DFT results

Ba2IrAl [R3m] | r²SCAN+SOC | calculated electronic band gap 0.00 eV
Pb4SnTe5 [Immm, no. 71], (100) facet, 6.8 Å film | HSE03 | ionization energy 4.40 eV
TlFeSe2 [C2/m, no. 12], (100) facet, 10.3 Å film | r²SCAN (remark: not the ground state; doubtful) | electron work function 4.01 eV
CeSi2 [I4_1/amd, no. 141], (110) facet, 7.1 Å film | GGA-PBEsol (remark: doubtful: the average over energy may be far from the value at the Fermi level itself, and can even change the other way) | near-Fermi-level density of states (DOS, window half-width ≈ 0.2 eV) 2.113 states/eV per atom
Sr2Pd2Bi3 [C2/m], (100) surface, 5.3 Å film | GGA-PBEsol (remark: doubtful) | electron work function 2.80 eV
BaAl2S4 [I422, no. 97], (100) facet, 11.5 Å film | GGA-PBEsol | ionization energy 6.16 eV
MoSeTe [P6_3mc, no. 186] | vdW-DF3-opt1 | calculated direct gap Eg,dir 1.241 eV
Al4PAsSb2 [Pmm2, no. 25] | r²SCAN | cell length a 4.151 angstrom | lattice constant b 8.303 angstrom | length of lattice vector c 5.888 angstrom
akimotoite (MgSiO3), Rh replacing Mg, 1 in 14 | r²SCAN | energy of substitution 6.74 eV
Mg9AlPd4Cu2 [P1, no. 1], far pair | HISS (remark: doubtful: it includes the strain energy of another functional's geometry) | defect–defect interaction energy (negative if attractive) 0.125 eV
ZrNi5B2 [Immm, no. 71], (100) facet, 5.1 Å film | r²SCAN+SOC | electron work function 4.46 eV
TaRuRhGe, slab cut parallel to the (100) plane, about 8 Å thick | vdW-DF-C09 | electron work function 4.45 eV